Calculated properties

formula & space group & system & method & remark & result \\
\hline
trigonal Y$_{3}$AsS$_{2}$ & P$\bar{3}$m1 & - & r2SCAN & - & density of states within about 0.2 eV of the Fermi level 0.362 states/eV per atom \\
SiC & P3m1 & W substituting for Si (site 1 of 5), 1 in 20 & SCAN+rVV10 & doubtful: it includes the strain energy of another functional's geometry & substitution energy 4.93 eV \\
hexagonal CsC$_{8}$(10$\bar{1}$0) surface & P6/mmm & 17.2 Å film & PBEsol & - & mean distance to the nearest neighbour 1.619 Å; distance between the film's outermost nuclei 18.00 Å; shortest distance between two atoms 1.427 Å \\
cubic Hf$_{2}$Ru$_{6}$B & Fm$\bar{3}$m & Cl at the B position (Cl$_{\mathrm{B}}$), 1 in 4 & r2SCAN & - & density of states within about 0.4 eV of the Fermi level 0.894 states/eV per atom \\
awaruite (Ni$_{3}$Fe) & - & (311)-oriented surface, 6.3 Å film & r2SCAN & - & net magnetic moment 1.34 μB/atom \\
cubic perovskite SrFeO$_{3}$ & - & K at the Sr position (K$_{\mathrm{Sr}}$), 1 in 8 & r²SCAN+rVV10 & - & substitution energy 4.38 eV \\
monoclinic Ba$_{4}$Se$_{2}$IBr & P2/m & neutral vacancy on the I sublattice (V$_{\mathrm{I}}$), 32-atom cell & r²SCAN+SOC & - & density of states within about 0.4 eV of the Fermi level 0.469 states/eV per atom \\
LiLuPdGe & F-43m & neutral Ge vacancy, 32-atom cell, from the pure elements & PBEsol & - & formation energy 3.66 eV \\
tetragonal SiSe$_{2}$ & P$\bar{4}$m2 & 2D slab, 1 layer & LDA (VWN) & - & mean electron effective mass 0.24 m_e \\
Mn6N & C2/m & neutral C interstitial, 28-atom cell & PBEsol & - & density of states within about 0.4 eV of the Fermi level 1.140 states/eV per atom \\
Ca2Co4Ga5Ge & Cm & middle pair & HSE06 & - & density of states within about 0.4 eV of the Fermi level 0.375 states/eV per atom \\
Cd4Hg3Te7 & Imm2 & - & PBEsol & - & lattice constant a 4.602 Å; lattice constant b 4.602 Å; lattice constant c 45.36 Å \\
orthorhombic LiNb$_{4}$O$_{6}$ & Pmmm & - & PBEsol & - & density of states within about 0.4 eV of the Fermi level 0.275 states/eV per atom \\
trigonal Sn$_{2}$WMoS$_{8}$ & P3m1 & neutral vacancy on the Sn sublattice (V$_{\mathrm{Sn}}$) (site 1 of 2), 36-atom cell, from the pure elements & r²SCAN+D3(BJ) & - & formation energy 3.91 eV \\
tetragonal V$_{5}$RuGa$_{2}$ & P$\bar{4}$m2 & Nb at the vanadium position (Nb$_{\mathrm{V}}$) (site 1 of 2), 1 in 20 & PBEsol & - & substitution energy 0.36 eV \\
SrTeO$_{4}$ & - & thin film exposing the (100) face, about 8 Å thick & HISS & - & electron affinity 4.62 eV \\
hexagonal Y$_{2}$ZrIr$_{3}$(10$\bar{1}$0) surface & P6$_{3}$/mmc & 9.8 Å film & r2SCAN & - & mean distance to the nearest neighbour 2.741 Å; distance between the film's outermost nuclei 8.306 Å; shortest distance between two atoms 2.534 Å \\
tetragonal Cs$_{2}$NbSeCl$_{5}$(100) surface & I4mm & 14.6 Å film & PBEsol & - & electron affinity 4.63 eV \\
Ga2SeTe2 & Cm & Bi substituting for Te, 1 in 14 & HSE06 & - & substitution energy 1.68 eV \\
orthorhombic TiNb$_{2}$Mo$_{3}$(010) surface & Amm2 & 6.8 Å film & r²SCAN+D3(BJ) & - & work function 4.69 eV \\
rhombohedral YHBrI & R3m & - & PET-OMat-S+D3(BJ) (machine-learned potential) & - & formation energy -1.65 eV/atom \\
tetragonal BaSn$_{2}$Ge$_{2}$ & I4/mmm & neutral C in an interstitial position (C$_{\mathrm{i}}$), 25-atom cell & BEEF-vdW & doubtful & density of states within about 0.4 eV of the Fermi level 0.389 states/eV per atom \\
hexagonal Ti$_{6}$Sn$_{2}$Pt & P$\bar{6}$2m & - & LAK & - & calculated band gap 0.00 eV \\
Sc3Ru3Ge2Si & P-62m & neutral Si-on-Ru antisite, 27-atom cell, from the pure elements & r2SCAN & - & formation energy 1.95 eV \\
LaC8 & P6/mmm & (10-11) surface, 9.5 Å film & HSEsol & - & work function 1.82 eV \\
monoclinic PbBiO$_{2}$F & P2$_{1}$/m & - & HSE06 & - & calculated smallest direct gap 3.482 eV \\
monoclinic HfTi$_{3}$VN$_{5}$ & Cm & neutral vanadium antisite on the Ti site (site 3 of 3), 30-atom cell & r2SCAN & - & mean outward shift of the defect site's first shell of neighbours 0.005 Å; largest shift of a host atom 0.136 Å \\
wolframite-type InVO$_{4}$ & P2/c & Bi at the In position (Bi$_{\mathrm{In}}$), 1 in 4 & r2SCAN & - & substitution energy 1.43 eV \\
tetragonal Au$_{5}$Ag$_{4}$Ge(101) surface & P4/mmm & 11.4 Å film & MS1 & - & work function 4.64 eV \\
chalcopyrite ZnSnAs$_{2}$ & - & Mg at the Sn position (Mg$_{\mathrm{Sn}}$), 1 in 8 & LDA & doubtful: it includes the strain energy of another functional's geometry & substitution energy 0.34 eV \\
tetragonal Hf$_{5}$Te$_{4}$(110) surface & I4/m & 7.5 Å film & PBEsol & - & calculated band gap 0.00 eV \\
tetragonal CuAl$_{3}$P$_{2}$Se$_{2}$ & P$\bar{4}$m2 & S at the P position (S$_{\mathrm{P}}$), 1 in 8 & N12 & doubtful & net spin moment of the cell 0.479 μB; largest spin moment on one atom 0.011 μB \\